DFT (PBEsol) gives tetragonal In2AuZr5 (P4/mmm, No. 123) a bulk modulus of 113 GPa.
Boltzmann equation in r2SCAN predicts that tetragonal Zn2GeS4 (I-4, No. 82) (temperature: 300, grain: 20) has a mean lattice thermal conductivity at 300 K by the Boltzmann equation in r2SCAN of 11.06 W/(m K), a lattice thermal conductivity in its worst direction at 300 K by the Boltzmann equation in r2SCAN of 10.39 W/(m K), a ratio of the best direction's lattice thermal conductivity to the worst's at 300 K by the Boltzmann equation in r2SCAN of 1.10, a mean width of the phonons, as a share of their frequency, at 300 K by the Boltzmann equation in r2SCAN of 0.95 %, a share of the lattice thermal conductivity that is tunnelling between modes at 300 K by the Boltzmann equation in r2SCAN of 0.65 % and a mean lattice thermal conductivity in r2SCAN at 300 K in grains of 20 nm of 2.39 W/(m K).
r2SCAN meta-GGA gives the (21-30) surface of Sc2O2S (P63/mmc) a surface energy of 1.14 J/m2.
r2SCAN meta-GGA predicts that trigonal Hf5Rb4O12 (P-3m1, No. 164) has a bulk modulus of 144 GPa.
ensemble Monte Carlo (on r2SCAN's valleys corrected by HSE06) predicts that orthorhombic GaMg2AgS4 (Pmn21, No. 31) (bands: hse06, direction: fastest, kelvin: 300, field: 100, length: 50) has a mean velocity of electrons over their first 50 nm at 100 kV/cm of 1.70 10⁷ cm/s and an electron mobility along the field by Monte Carlo of 380 cm²/(V s).
Boltzmann equation in r2SCAN, with V's mass set to 180.9 gives sulvanite-type Cu3VTe4 (P-43m) (temperature: 300, mass of: V, mass: 180.9) a mean lattice thermal conductivity at 300 K by the Boltzmann equation in r2SCAN, with one element's mass changed of 5.70 W/(m K), a lattice thermal conductivity in its best direction at 300 K by the Boltzmann equation in r2SCAN, with one element's mass changed of 5.70 W/(m K), a lattice thermal conductivity in its worst direction at 300 K by the Boltzmann equation in r2SCAN, with one element's mass changed of 5.70 W/(m K), a ratio of the best direction's lattice thermal conductivity to the worst's at 300 K by the Boltzmann equation in r2SCAN, with one element's mass changed of 1.00, a mean lattice thermal conductivity with one isotope of each element at 300 K by the Boltzmann equation in r2SCAN, with one element's mass changed of 5.76 W/(m K) and a mean width of the phonons, as a share of their frequency, at 300 K by the Boltzmann equation in r2SCAN, with one element's mass changed of 1.11 %.
at 0 K, r2SCAN predicts that orthorhombic HgMg2S3 (Cmc21, No. 36) has a largest clamped Pockels coefficient r of 5.09 pm/V, a clamped n³r in the best direction of 54.8 pm/V and a largest clamped n³r over the permittivity along the field of 5.42 pm/V.
r2SCAN meta-GGA predicts that orthorhombic CoZrH3 (Cmcm, No. 63) has a volume of 8.0 Å³/atom.